Calculated properties

At the LDA level, a (100)-oriented Cu<sub>5</sub>Ge surface (space group C2/m, #12) (slab thickness = 7.6 Å) shows a vacuum work function of 4.58 eV.
According to HSE06, the (100) surface of avogadrite (KBF4) (space group Pnma) (13.0 Å film) has a theoretical min. direct gap of 9.151 eV.
At the r2SCAN+rVV10 level, neutral In<sub>i</sub> in ScInGe<sub>2</sub>O<sub>7</sub> (space group C2, #5) (pure-element reservoirs, 33-atom supercell) shows a defect formation energy of 3.90 eV.
At the r2SCAN level, neutral O<sub>i</sub> in LaFe<sub>2</sub> (space group Fd-3m, #227) (24-atom host supercell) (remark: doubtful) shows a net spin magnetic moment per cell of 32.77 μB.
According to PBEsol+DMFT, a (110)-oriented FePt<sub>4</sub>Pd surface (space group P4/mmm, #123) (slab thickness = 3.9 Å) has a largest lasting magnetic moment of any d shell in the paramagnetic regime of 2.902 μB and an instantaneous d-shell moment (maximum over sites) of 3.036 μB.
At the PBEsol level, neutral V<sub>O</sub> in K<sub>3</sub>ReC<sub>4</sub>N<sub>4</sub>O<sub>2</sub> (space group P-1, #2) (28-atom host supercell) (remark: doubtful: the result may have an error that comes from the set-up or the analysis) shows a largest local spin magnetic moment μ<sub>spin</sub> of 0.401 μB.
According to SevenNet-0 (machine-learned potential), a (10-10)-oriented ordered Hg<sub>0.5</sub>Zn<sub>0.5</sub>O surface (space group R-3m, #166) (slab thickness = 3.7 Å) has a γ<sub>surf</sub> of 0.84 J/m2.
According to r2SCAN, Re<sub>Al</sub> (site 3 of 3) in Al<sub>4</sub>CO<sub>4</sub> (space group Cmc2<sub>1</sub>, #36) (substituted fraction x = 1/16) (remark: doubtful: two programs disagree under PBEsol) has a largest local spin magnetic moment μ<sub>spin</sub> of 0.821 μB.
According to LDA, Cu<sub>Ni</sub> (14-fold site) in ScNi<sub>5</sub>Al<sub>4</sub> (space group P4/mmm, #123) (substituted fraction x = 1/20) (remark: doubtful: it includes the strain energy of another functional's geometry) has a substitutional energy of 0.83 eV.
According to HISS, a (11-20)-oriented MgAgCl<sub>3</sub> surface (space group R-3, #148) (slab thickness = 13.0 Å) has an electron affinity of 3.43 eV.
According to r2SCAN, a (110)-oriented TaWMoSi<sub>6</sub> surface (space group I4mm, #107) (slab thickness = 9.1 Å) (remark: doubtful) has an average DOS within approximately ±0.2 eV of the Fermi level of 0.462 states/eV per atom.
According to PBEsol, Zn<sub>Au</sub> (6-fold site) in YPdAu<sub>4</sub> (space group R3m, #160) (substituted fraction x = 1/16) has an average DOS within approximately ±0.4 eV of the Fermi level of 0.418 states/eV per atom.